DFT results

formula  space group  case  functional  IP [eV]  expt.
rock-salt SrSe  Fm-3m  (110) surface, 8.8 Å film  PBE0@PBE  5.21  -
SnO  Pmn21, No. 31  freestanding sheet, layer count 1  PBE+D3  5.24  SnO (P4/nmm): ionisation energy 4.65 eV (film, p-type, measured in air, photoelectron spectroscopy in air)